[Hf(H3SiO4)2(OH)4]²⁻ in aqueous solution, octahedral, singlet, ligand bound by 2 O, protonated at O ×6; ligand, in any protonation state: silicate
functional: ωB97M-V/SMD//B3LYP-D4 with no outer waters
E_HOMO: -10.110 eV
E(LUMO) (may correspond to a diffuse state): 0.645 eV
continuum solvation free energy ΔG_solv: -790.4 kJ mol⁻¹
dipole moment about the center of mass: 7.81 D

aqueous species Sb(C2H3O2)(OH)5⁻, octahedral, singlet, ligand bound by 1 carboxyl O; ligand, in any protonation state: acetate
functional: ωB97M-V/SMD//B3LYP-D4 with no outer waters
E_HOMO: -10.350 eV
E(LUMO) (may correspond to a diffuse state): 0.414 eV
continuum solvation free energy ΔG_solv: -292.6 kJ mol⁻¹
dipole moment about the center of mass: 8.93 D

aqueous-phase [Ce(C4H4O6)(OH)(H2O)4]+, dodecahedral, singlet, ligand bound by 1 alcohol OH and 2 carboxyl O, protonated at alcohol O and coordinated alcohol O; ligand, in any protonation state: L-tartrate
functional: ωB97M-V/SMD//B3LYP-D4 with no outer waters
E_HOMO: -10.010 eV
E(LUMO) (may correspond to a diffuse state): -1.888 eV
continuum solvation free energy ΔG_solv: -543.9 kJ mol⁻¹
dipole moment about the center of mass: 27.33 D

[WO(C4H4O6)(OH)(H2O)] in water, distorted square pyramidal, doublet, ligand bound by 1 alcohol O and 1 carboxyl O, protonated at alcohol O and carboxyl O; ligand, in any protonation state: L-tartrate
functional: ωB97M-V/SMD//B3LYP-D4 with no outer waters
E_HOMO: -8.319 eV
E(LUMO) (may correspond to a diffuse state): 0.182 eV
continuum solvation free energy ΔG_solv: -216.3 kJ mol⁻¹
dipole moment: 16.72 D